Simulation summary

Crystal & Symmetry & System & Functional & Remark & Result \\
\hline
triclinic TiNb₃Mo₂Al₄ & P1 & - & DFT (PBEsol) & - & average DOS within approximately ±0.4 eV of the Fermi level 0.709 states/eV per atom; alloy formation enthalpy from the C2/m parent compounds Ti₂MoAl₂ and Nb₂MoAl₂ 1.184 meV/atom \\
hexagonal Fe₂Co₃ & P-6m2 & - & hybrid DFT (HSE06) & - & average DOS within approximately ±0.4 eV of the Fermi level 0.403 states/eV per atom; spin polarization near the Fermi level -43.80 %; highest spin moment of any atom 3.266 Bohr magnetons \\
V5Rh4Pd & P4/mmm & - & hybrid DFT (HSE06) & doubtful: the k-mesh, or the interpolation on it, may be too coarse & average DOS within approximately ±0.4 eV of the Fermi level 0.781 states/eV per atom \\
tetragonal BaRh₂Zn₂ & I4/mmm & neutral V_{Rh}, 25-atom supercell & DFT (PBEsol) & - & average DOS within approximately ±0.4 eV of the Fermi level 0.491 states/eV per atom \\
trigonal YPdSn & P31m & neutral Sn_{Pd} (next to 3 Sn and 6 Y), 27-atom supercell & GAM & doubtful: it relaxed to a cell whose proportions differ from the given one's by over 8% & average DOS within approximately ±0.4 eV of the Fermi level 0.491 states/eV per atom \\
monoclinic Ta₅CdSe₁₂ & Cm & middle one of the dopant pairs & OFR2 & - & average DOS within approximately ±0.4 eV of the Fermi level 0.515 states/eV per atom \\
orthorhombic CaAu₂ & Imma & neutral Auᵢ, 24-atom supercell & hybrid DFT (HSE06) & - & average DOS within approximately ±0.4 eV of the Fermi level 0.275 states/eV per atom \\
cubic YPtAuIn & F-43m & - & DFT (PBEsol) & - & average DOS within approximately ±0.4 eV of the Fermi level 0.458 states/eV per atom \\
tetragonal Ca₂PdZn₇ & P-4m2 & neutral Bᵢ, 30-atom supercell & DFT (r2SCAN) & - & average DOS within approximately ±0.4 eV of the Fermi level 0.396 states/eV per atom \\
NbMo3Al2C2 & P3m1 & neutral Al-on-Mo antisite (site 3 of 3), 32-atom cell & DFT (PBEsol) & - & average DOS within approximately ±0.4 eV of the Fermi level 0.525 states/eV per atom \\
Ti5Al2C3 & R-3m & Pd substituting for Al, 1 in 8 & optPBE-vdW & - & average DOS within approximately ±0.4 eV of the Fermi level 0.449 states/eV per atom \\
orthorhombic ordered MgZn₀.₅Cd₁.₅Hf & Fmmm & - & hybrid DFT (HSE06) & - & average DOS within approximately ±0.4 eV of the Fermi level 0.320 states/eV per atom \\
monoclinic CoFePtNi & P2/m & - & BEEF-vdW & - & average DOS within approximately ±0.4 eV of the Fermi level 0.917 states/eV per atom; spin polarization near the Fermi level -60.93 %; highest spin moment of any atom 2.793 Bohr magnetons \\
rhombohedral AuBi₂As & R3m & Sn_{Bi} (site 1 of 2), 25% Sn doping & hybrid DFT (HSE06) & - & average DOS within approximately ±0.4 eV of the Fermi level 0.369 states/eV per atom \\
tetragonal TaCuZn₂ & P4mm & In_{Zn} (next to 4 Ta and 8 Zn), 1 out of 16 & hybrid DFT (HSE06) & - & average DOS within approximately ±0.4 eV of the Fermi level 0.302 states/eV per atom \\
orthorhombic Ba₂SrPd₄Bi₃ & C222 & - & DFT (r2SCAN) & - & average DOS within approximately ±0.4 eV of the Fermi level 0.464 states/eV per atom \\
trigonal Mg₆Pd₂Zn & P-3m1 & Ag_{Mg} (next to 3 Mg, 3 Pd and 1 Zn), 1 out of 24 & DFT (r2SCAN) & - & average DOS within approximately ±0.4 eV of the Fermi level 0.280 states/eV per atom \\
tetragonal V₄GaPb & P4/mmm & - & rSCAN & - & average DOS within approximately ±0.4 eV of the Fermi level 0.708 states/eV per atom \\
cubic Y₃AlN & Pm-3m & Pb_{Al}, 1 out of 7 & HSEsol & - & average DOS within approximately ±0.4 eV of the Fermi level 0.350 states/eV per atom \\
monoclinic Sr₂IrIn₂ & C2/m & - & hybrid DFT (HSE06) & - & average DOS within approximately ±0.4 eV of the Fermi level 0.521 states/eV per atom \\
trigonal Ni₂AgCuAl₆ & P3m1 & - & DFT (PBEsol) & - & average DOS within approximately ±0.4 eV of the Fermi level 0.212 states/eV per atom \\
WMo & P4/nmm & - & DFT (r2SCAN) & - & average DOS within approximately ±0.4 eV of the Fermi level 0.516 states/eV per atom \\
HfGaAlTl & F222 & - & DFT (PBEsol) & - & average DOS within approximately ±0.4 eV of the Fermi level 0.286 states/eV per atom; alloy formation enthalpy from the I4/mmm parent compounds HfGaAl₂ and HfGaTl₂ 5.278 meV/atom \\
orthorhombic La₄Pt₃Cu & Pmm2 & - & HSE03 & - & average DOS within approximately ±0.4 eV of the Fermi level 0.711 states/eV per atom \\